Q: What does optB88-vdW//r²SCAN+rVV10 give for the reaction GeCl4 → GeCl3* + Cl* on amorphous HfO2 surface with an OH density of 6.7 nm⁻² (lateral cell area: 1.19 nm²) (remark: not checked against measurements; one patch of a glass that a learned potential made)?
A: The ΔE, separated reactants → adsorbed products is -1.29 eV.

Task: estimate the transition-state theory on rev-vdW-DF2//r²SCAN+rVV10 result for dicarbonyl(cyclopentadienyl)(ethyl)ruthenium adsorbed on a full inhibitor layer of aniline (bound by aniline → C6H6N* + ½ H2; 4.5 per nm²) on bare TiN(100) slab (1.78 nm² supercell, gas pressure 10 Pa) (remark: not checked against measurements; with estimated vibrations).
Answer: common logarithm of the fraction of sites occupied by the intact molecule at equilibrium at 250 °C, disregarding reactions -10.9